First-principles data

## Mo4SSeTe6 (space group Pm), sheet, 1 layer
DFT (LDA) results
remark: doubtful: it includes the strain energy of another functional's geometry
formation energy: -0.29 eV/atom

## sinoite (Si$_2$N$_2$O)
SevenNet-l3i5 (machine-learned potential) results
formation energy: -1.67 eV/atom
measured: formation enthalpy = -925 kJ/mol, or -1.917 eV/atom (sinoite, 298.15 K)

## InGaAlAs3 (space group Pm)
PET-OMat-S+D3(BJ) (machine-learned potential) results
formation energy: -0.27 eV/atom

## Zr4CN3 (space group Pm-3m)
DFT-PBEsol results
formation energy: -1.74 eV/atom

## Ca$_4$Si$_6$BC (space group No. 146)
DFT-r2SCAN results
remark: doubtful: it includes the strain energy of another functional's geometry
formation energy: -0.24 eV/atom

## gallium aluminum selenide GaAlSe$_3$ (space group No. 9)
DFT-PBEsol results
remark: doubtful: it includes the strain energy of another functional's geometry
formation energy: -0.67 eV/atom

## tantalum niobium vanadium nitride Ta$_2$NbV$_3$N$_6$ (space group No. 174)
WC results
remark: doubtful: it includes the strain energy of another functional's geometry
formation energy: -1.26 eV/atom

## K$_3$NaTe$_2$O$_8$ (space group No. 164)
DFT (LDA) results
remark: doubtful: it includes the strain energy of another functional's geometry
formation energy: -1.64 eV/atom

## In$_3$P$_2$Sb (space group No. 156)
PET-OMAD-S (machine-learned potential) results
formation energy: -0.11 eV/atom

## Sn3Se5S (space group R3)
DFT (LDA) results
remark: doubtful: it includes the strain energy of another functional's geometry
formation energy: -0.36 eV/atom

## 2H-TaS$_2$ (space group No. 194), isolated sheet, 1 layer
MS2 results
remark: doubtful: it includes the strain energy of another functional's geometry
formation energy: -1.10 eV/atom

## Ga$_5$N$_4$As (space group No. 8)
PBE+D3(BJ) results
remark: doubtful: it includes the strain energy of another functional's geometry
formation energy: -0.33 eV/atom

## In8Te2Se3S3 (space group P3m1)
PBE+D3(BJ) results
formation energy: -0.44 eV/atom

## aluminum indium phosphide Al$_3$InP$_4$ (space group No. 215)
DFT-PBE results
formation energy: -0.52 eV/atom

## BAlSb$_2$ (space group No. 160)
PBE+D4 results
remark: doubtful: it includes the strain energy of another functional's geometry
formation energy: 0.35 eV/atom

## Al6As2PSb3 (space group Cm)
DFT-PBE results
remark: doubtful: it includes the strain energy of another functional's geometry
formation energy: -0.30 eV/atom

## SnSiC$_2$ (space group No. 44)
DFT-r2SCAN results
formation energy: 0.77 eV/atom

## gallium aluminum nitride GaAlN$_2$ (space group No. 166)
PET-OMAD-S (machine-learned potential) results
formation energy: -0.77 eV/atom

## Cu3Au-type TiZn$_3$
RPBE results
remark: doubtful: it includes the strain energy of another functional's geometry
formation energy: -0.16 eV/atom

## intermetallic CaZnCu$_4$ (space group No. 65)
vdW-DF-cx results
formation energy: -0.15 eV/atom

## Nb$_2$W$_2$Te$_3$Se$_5$, isolated sheet
DFT-r2SCAN results
remark: doubtful: it includes the strain energy of another functional's geometry
formation energy: -0.57 eV/atom

## intermetallic SnAu$_2$Ag$_4$In$_5$ (space group No. 8)
DFT-PBE results
remark: doubtful: it includes the strain energy of another functional's geometry
formation energy: -0.03 eV/atom

## Al$_6$P$_4$SbAs (space group No. 8)
PET-MAD-S 1.6+D3(BJ) (machine-learned potential) results
formation energy: -0.58 eV/atom

## magnesium lutetium boride Mg$_2$LuB$_6$ (space group No. 65)
revPBE results
remark: doubtful: it includes the strain energy of another functional's geometry
formation energy: -0.32 eV/atom

## Tl$_2$VCS (space group No. 187)
DFT-PBEsol results
remark: doubtful: it includes the strain energy of another functional's geometry
formation energy: 0.31 eV/atom

## GaAlS3 (space group R-3)
DFT-PBEsol results
formation energy: -0.85 eV/atom

## silver tantalum selenide Ag$_3$TaSe$_4$ (space group No. 215)
DFT-PBE results
remark: doubtful: it includes the strain energy of another functional's geometry
formation energy: -0.42 eV/atom

## InGaAl2As2Sb2 (space group Fmm2)
DFT-r2SCAN results
formation energy: -0.36 eV/atom

## Ga$_4$TeSe$_2$S (space group No. 156)
PET-OMat-S+D3(BJ) (machine-learned potential) results
formation energy: -0.50 eV/atom

## SnSi$_3$Ge$_4$ (space group No. 215)
DFT-r2SCAN results
formation energy: 0.07 eV/atom

## RbSrCO$_3$F (space group No. 187)
SevenNet-0 (machine-learned potential) results
formation energy: -2.47 eV/atom

## W2S3Se (space group Cm), sheet, 1 layer
PET-MAD-S 1.6+D3(BJ) (machine-learned potential) results
formation energy: -0.83 eV/atom